Computed values

formula, symmetry, case, functional, remark, result
titanium niobium carbide TiNbC, "P3m1, trigonal", -, DFT (PBEsol), -, DOS near E_F (about ±0.2 eV) 1.014 states/eV per atom; average electron speed at the Fermi level 2.518 10⁵ m/s
cesium manganese telluride Cs2MnTe2, "C2/c, monoclinic", "copper-on-manganese substitution, substituted fraction x = 1/6", r2SCAN0, -, calculated largest E_g near the Fermi energy 2.066 eV; calculated energy of the lowest unoccupied state relative to the highest occupied state 1.570 eV; total magnetic moment per cell 4 μ_B; largest atomic spin magnetic moment 4.502 μ_B
Ag-Sn compound AgSn2, "I4/mmm, tetragonal", -, DFT (PBE), -, DOS near E_F (about ±0.2 eV) 0.405 states/eV per atom
Mo2GaC MAX phase, "P63/mmc, hexagonal", "neutral nitrogen interstitial, supercell size: 32 atoms", DFT (r2SCAN), -, DOS near E_F (about ±0.4 eV) 0.491 states/eV per atom
Al5In3P4As4, "P1, triclinic", -, PET-OMAD-S+D3(BJ) (machine-learned potential), -, VRH shear modulus G 32.82 GPa; Young's modulus (Voigt–Reuss–Hill average) 85.71 GPa; highest zone-center phonon frequency of the computed cell 428.0 cm⁻¹; ΔE_mix vs. Cm In2PAs and Cm Al2PAs 11.14 meV atom⁻¹; Hill-averaged Poisson ratio 0.306; empirically predicted hardness H_V 4.955 GPa
lutetium yttrium iridium carbide LuYIr6C4, "P6/mmm, hexagonal", -, DFT (PBE), -, V/N 13.1 Å3/atom
tungsten molybdenum sulfide WMoS4, "R3m, rhombohedral", "neutral vacant tungsten site, supercell size: 24 atoms", vdW-DF-cx, doubtful, total magnetic moment per cell 0.165 μ_B; largest atomic spin magnetic moment 0.019 μ_B
lithium silver tantalum oxide LiAgTa2O6, "R3, rhombohedral", "copper-on-silver substitution, substituted fraction x = 1/4", DFT (PBEsol), -, calculated largest E_g near the Fermi energy 1.155 eV; calculated energy of the lowest unoccupied state relative to the highest occupied state 1.155 eV
tin oxide SnO, "Pmn21, orthorhombic", "sheet, thickness of 3 layers", optB88-vdW, -, cleavage energy 0.31 J/m2
ScSbTe3, -, "lead-on-scandium substitution in a sheet, substituted fraction x = 1/4", revTPSS, doubtful: it includes the strain energy of another functional's geometry, energy of substitution 2.86 eV
magnesium mercury sulfide MgHgS2, "R3m, rhombohedral", -, PET-OMat-S (machine-learned potential), -, VRH shear modulus G 17.51 GPa; Young's modulus (Voigt–Reuss–Hill average) 47.23 GPa; elastic tensor component C11 81.83 GPa; elastic tensor component C12 40.96 GPa; elastic tensor component C13 34.22 GPa; elastic tensor component C33 84.55 GPa
scandium aluminum oxide ScAlO3, "R3c, rhombohedral", "neutral vacant oxygen site, supercell size: 40 atoms", HSE06+D3(BJ), -, calculated largest E_g near the Fermi energy 3.251 eV; calculated energy of the lowest unoccupied state relative to the highest occupied state 3.065 eV
magnesium carbide MgC2, "I4/mmm, tetragonal", "(001) surface, t_film = 14.1 Å", SCAN, -, calculated min. direct gap 2.730 eV
antiperovskite Sc3SnC, -, "neutral vacant tin site, supercell size: 35 atoms", DFT (PBEsol), -, average nearest-neighbor outward relaxation at the defect site 0.027 Å; largest displacement of a host atom 0.037 Å
W-Mo compound W2Mo5, "C2/m, monoclinic", "(100) surface, t_film = 4.7 Å", DFT (PBEsol), -, DOS near E_F (about ±0.2 eV) 1.137 states/eV per atom
Ba-Mg compound BaMg2, -, "(10-10) film, about 11 Å thick, with indium in place of the outermost magnesium", DFT (PBEsol), -, DOS near E_F (about ±0.2 eV) 0.932 states/eV per atom